First-principles data

Calculations on Ti₃O (space group P312, #149) (crystal structure from r2SCAN) with r2SCAN + Boltzmann transport with a constant mean free path (remark: this method missed its lab check; the bands' parts of the mean Hall coefficient nearly cancel, so unequal scattering could change even its sign) yield an apparent carrier concentration from the magnitude of the mean Hall coefficient at 295 K of 1.95 ×10²² cm⁻³ and a μ_H/λ at 295 K (mean free path λ in nm) of 0.900 cm² V⁻¹ s⁻¹.

Calculations on Be replacing Zn (Be_Zn) in wurtzite zinc oxide (space group P6₃mc, #186) (neutral charge state, isotropic average) with HSE06 (partly with r2SCAN force constants) + T-matrix and Boltzmann transport (remark: the same calculation in r2SCAN missed its lab check) yield a 300 K lattice thermal conductivity at a defect density of 1E17 cm-3 of 54.1 W/m·K, a lattice thermal conductivity κ_L (300 K, 1e18 defects/cm³) of 54.0 W/m·K, a k_L (300 K, defect conc. 1e19 cm⁻³) of 52.8 W/m·K, a k_ph (300 K, defect conc. 1e20 cm⁻³) of 44.3 W/m·K and a phonon heat conductivity for 1 × 10²¹ defects per cubic centimeter at 300 K of 21.5 W/m·K.

Calculations on Ge replacing Ga (Ge_Ga) in CuAu-ordered GaAlAs₂ (ordered phase of the alloy) with DD-RSH-CAM (remark: a lower state may be missing; a further charge may be stable; this method missed its lab check) yield a most positive thermodynamically stable charge state of 1 e and a lowest stable charge state of -1 e.

Calculations on the first transition state in the aqueous cleavage of the Si-C bond of Si(OH)3-CH2CH2SiH3 (a cluster model of SiC or SiCO) by acid hydrolysis with H3O⁺ (3 further explicit waters, etchant at 1 mol/L, dissociative path; at this point: Si-C breaks and 2 H transfers) with ωB97M-V/SMD//B3LYP-D4 yield a WBI of the Si–C bond to the leaving group of 0.44, a net atomic charge of the silicon centre from intrinsic atomic orbitals of 1.92 e and a partial charge on the leaving carbon from intrinsic atomic orbital analysis of -0.72 e.

With PBEsol + Boltzmann transport with a constant mean free path, we obtain for SrCd (space group Pm-3m) (r2SCAN structure) (remark: the same calculation in r2SCAN missed its lab check) an initial slope dρ_H/dB of the ordinary Hall resistivity at 295 K (negative if electron-like) of 0.744 ×10⁻¹⁰ m³/C.

Calculations on random substitution of niobium by aluminum in Al₃Nb (niobium trialuminide) (space group I4/mmm, #139) (3.1 point defects per 100 sites of the D0₂₂ lattice, corresponding to 12% of the niobium sites, atomic motion neglected, mean over crystal directions) with LDA + Kubo-Greenwood on PBEsol geometries (remark: not checked against measurements; may be somewhat high, as the method gives the perfect crystal a resistivity too; the host has few or slow carriers, so it may be off severalfold) yield a residual resistivity ρ_0 of 282 μΩ·cm and a specific residual resistivity of the defects ρ_0/c of 90 μΩ cm per % of sites.

Calculations on the reaction Hf(NMe2)4 → C8H23HfN4* + H* (by C-H scission; Hf(NMe2)4 = tetrakis(dimethylamido)hafnium) at a full inhibitor layer of trimethoxy(propyl)silane (bound by Si(nPr)(OMe)3 → SiC6H15O3* + ½ H2; 1.9 per nm²), less one molecule per cell, on bare (0001) face of ruthenium (surface cell area 1.57 nm²) with optB88-vdW//r2SCAN+rVV10 (remark: not checked against measurements; an unconfirmed saddle) yield an apparent activation energy relative to the separated reactants of -1.29 eV, an activation barrier relative to the adsorbed state of 0.33 eV and a ΔE_TS, inhibited minus uninhibited surface, each at its best site of 1.43 eV.

With r2SCAN-D4//ωB97X-D3(BJ), we obtain for the electron-induced dipolar dissociation of gaseous SnOBr₂ into Br⁻ and rearranged SnOBr⁺ (remark: not checked against measurements) a thermochemical threshold at 0 K of 7.55 eV.

With r2SCAN+rVV10, we obtain for the reaction Si-H + H2O → Si-OH + H2 of one molecule with one Si-H bond in a-SiCN:H with 21 at.% H (modeled as Si₄₆N₃₂C₂₆H₂₈) (at one 1.48 Å bond picked as typical, with the attacked Si bonded to 1 H, 1 N and 2 C, and the leaving H to 1 Si, at the transition state) (remark: the glass is a bond-switching model) an atoms-in-molecules (AIM) charge on the Si undergoing attack of 2.86 e, a partial charge (Bader) on the leaving H of -0.47 e, an AIM charge on the oxygen atom from the reactant molecule of -1.35 e and an atoms-in-molecules (AIM) net charge of the transferred hydrogen of 0.36 e.

With transition-state theory on HSE06-D3(BJ)//r2SCAN+rVV10, we obtain for the reaction N-[C4H8O]* + Hf(MeCp)2Me(OMe) → N-Hf(MeCp)2(OMe)* + [C4H8O]Me* (Hf(MeCp)2Me(OMe) = methoxo(methyl)bis(methylcyclopentadienyl)hafnium) at a full inhibitor layer of butanal (bound by butanal → C4H8O*; 0.9 per nm²) on a-Si₃N₄ with 4.3 NH₂/nm² and 4.3 NH/nm² (10 Pa gas pressure, 1.16 nm² cell) (remark: not checked against measurements; a structure isn't fully relaxed; from a constrained structure, not a true saddle; its edge-sharing tetrahedra may be unusually reactive; one patch of a glass that a learned potential made; the slab has a lower form; with estimated vibrations) a base-10 logarithm of the unimolecular rate constant from the adsorbed state in s⁻¹ at 250 °C of -33.9.

Calculations on gaseous ZnEt2 (name: diethylzinc (DEZ)) with ωB97M-V//ωB97X-D3(BJ) yield a C(2p) character of the hole left by vertical ionisation of 80 %, a H(1s) character of the hole left by vertical ionisation of 11 %, a C(2s) character of the hole left by vertical ionisation of 5 %, a fraction of the vertically ionized orbital outside the occupied free-atom shells of 4 % and a r_rms of the orbital vacated on vertical ionisation of 2.3 Å.

With r²SCAN, we obtain for an In atom (with a share of the trapped electrons; neighbours O at 2.15, 2.19, 2.19 and 2.19 Å; nearest metal Zn at 2.76 Å; 1.76 Å from the defect) at an O vacancy (charge 0; the missing O was bonded to 1 In, 1 Ga and 1 Zn; nearest metals Zn at 1.7 Å, In at 1.8 Å, Ga at 2.4 Å, Zn at 2.9 Å and In at 3.2 Å) in amorphous In-Ga-Zn oxide (In:Ga:Zn = 2:1:2) (remark: such values missed their lab check, which had only other elements; a learned potential made the glass) a ¹¹⁵In quadrupolar coupling constant C_Q of 336 MHz and a η (EFG) of 0.14.